First-principles data

r²SCAN predicts that Y3C2Bi (No. 194) has an avg. Im ε_inter for λ from 800 to 2500 nm of 9.3.